{"formula": "cubic intermetallic MgZrCoIn", "sg": "F4̄3m", "case": "cell parameters taken from MgZrIrIn", "xc": "DFT-r2SCAN", "remark": "doubtful", "elastic modulus C11 [GPa]": 21.99, "elastic modulus C12 [GPa]": -25.32, "highest spin magnetic moment among all atomic sites [μB]": 0.661}
{"formula": "bcc V", "case": "+0.75% axial strain in the [111] direction", "xc": "HISS", "DOS near E_F (about ±0.2 eV) [states/eV per atom]": 1.258, "mean Fermi velocity ⟨v_F⟩ [10⁵ m/s]": 5.365, "energy relative to the unstrained structure [meV atom⁻¹]": -0.768, "axial stress under uniaxial loading (tensile positive) [GPa]": -2.534}
{"formula": "tetragonal intermetallic NbRu₃", "sg": "I4/mmm", "xc": "MS1", "V/N [Å^3/atom]": 14.5}
{"formula": "monoclinic VSnS₂Se₂", "sg": "Pm", "case": "+4.5% equibiaxial strain in (100), other strain components zero", "xc": "rev-vdW-DF2", "DOS near E_F (about ±0.2 eV) [states/eV per atom]": 0.494, "spin polarization near the Fermi level [%]": 20.46, "highest spin magnetic moment among all atomic sites [μB]": 0.635, "energy relative to the unstrained structure [meV atom⁻¹]": 33.44, "mean in-plane stress σ_∥ (positive = tensile) [GPa]": 5.040}
{"formula": "trigonal manganese rhodium antimonide Mn₂Rh₃Sb", "sg": "P3̄m1", "xc": "DFT-HSE06", "DOS near E_F (about ±0.2 eV) [states/eV per atom]": 0.218, "spin polarization near the Fermi level [%]": 73.66, "highest spin magnetic moment among all atomic sites [μB]": 4.187}
{"formula": "monoclinic lanthanum yttrium silicide LaY₃Si₄", "sg": "Cm", "case": "Cm ordered phase, 39% dissimilar pairs", "xc": "DFT-PBEsol", "V/N [Å^3/atom]": 22.0}
{"formula": "cubic intermetallic Pd₂CuIn", "sg": "Fm3̄m", "xc": "SevenNet-l3i5 (machine-learned potential)", "V/N [Å^3/atom]": 15.8}
{"formula": "monoclinic ordered Ga₂S₂Se₀.₅Te₀.₅", "sg": "C2/m", "xc": "DFT (LDA)", "calculated energy band gap [eV]": 0.00}
{"formula": "layered perovskite Sr₂RuO₄", "sg": "I4/mmm", "xc": "SCAN", "remark": "doubtful: it includes the strain energy of another functional's geometry", "formation energy [eV/atom]": -2.40}
{"formula": "triclinic sodium molybdenum oxide Na₂Mo₂O₇", "sg": "P1̄", "xc": "PBE0-1/3", "calculated energy band gap [eV]": 6.41}
{"formula": "monoclinic C₆H₈N₂Te₂", "sg": "P2₁/c", "case": "at 4.5 gigapascals", "xc": "r2SCAN+D3(BJ)-ATM", "V/N [Å^3/atom]": 10.1}
{"formula": "monoclinic UCd₂P₂O₁₀", "sg": "C2/m", "xc": "HISS", "calculated energy band gap [eV]": 4.74}
{"formula": "La2PAs", "sg": "P4/mmm", "xc": "DFT-PBEsol", "mass density [g/cm^3]": 5.770, "mean nearest-neighbour distance [Å]": 3.022}
{"formula": "tetragonal intermetallic Zr₄FeCu₃", "sg": "P4/mmm", "xc": "DFT (LDA)", "DOS near E_F (about ±0.2 eV) [states/eV per atom]": 1.192, "spin polarization near the Fermi level [%]": 7.09, "highest spin magnetic moment among all atomic sites [μB]": 0.738}
{"formula": "monoclinic intermetallic MnCoPd₂", "sg": "C2/m", "case": "cell parameters taken from MnCoNi₂", "xc": "DFT (LDA)", "DOS near E_F (about ±0.2 eV) [states/eV per atom]": 1.248, "mean Fermi velocity ⟨v_F⟩ [10⁵ m/s]": 2.911, "highest spin magnetic moment among all atomic sites [μB]": 0.000}
{"formula": "orthorhombic NaBa₂Sr₂B₃N₆", "sg": "Fmmm", "case": "cell parameters taken from NaSr₂Pb₂B₃N₆", "xc": "AM05", "conduction-band effective mass [m₀]": 0.38}
{"formula": "orthorhombic intermetallic Ca₂Pt₂Al", "sg": "Immm", "xc": "DFT-HSE06", "remark": "doubtful: it includes the strain energy of another functional's geometry", "formation energy [eV/atom]": -1.07}
{"formula": "orthorhombic Ga₄AlAsBi₄", "sg": "Imm2", "xc": "PET-OMat-S (machine-learned potential)", "arithmetic mean of the Voigt and Reuss shear moduli [GPa]": 22.45, "E_VRH [GPa]": 56.28, "Hill-averaged Poisson ratio": 0.254, "longitudinal wave speed c_L in a polycrystal [km s⁻¹]": 3.263, "isotropic aggregate V_S [km s⁻¹]": 1.875, "Debye temperature Θ_D from the average sound velocity [K]": 196.0}
{"formula": "monoclinic intermetallic Cu₂Ni₃Sn₂", "sg": "C2/m", "xc": "vdW-DF2", "V/N [Å^3/atom]": 18.1}
{"formula": "monoclinic Mo₂WPd₃AlGe₂", "sg": "Pm", "xc": "r2SCAN+rVV10", "calculated energy band gap [eV]": 0.00}
{"formula": "tetragonal Ba₂AgLiTe₂F₂", "sg": "P4̄m2", "case": "sheared by +2.25% between the [001] and [100] axes", "xc": "DFT-HSE06", "calculated energy band gap [eV]": 2.93}
{"formula": "PbSi6CGe6", "sg": "Cm", "xc": "PET-OMAD-S (machine-learned potential)", "K_0 [GPa]": 77}
{"formula": "monoclinic niobium molybdenum chromium carbide NbMoCr₃C₂", "sg": "Cm", "case": "+1% axial strain in the [001] direction", "xc": "DFT-PBEsol", "V/N [Å^3/atom]": 10.6}
{"formula": "tetragonal VBSbO", "sg": "P4/nmm", "case": "cell parameters taken from VBAsO", "xc": "DFT-HSE06", "highest spin magnetic moment among all atomic sites [μB]": 2.176}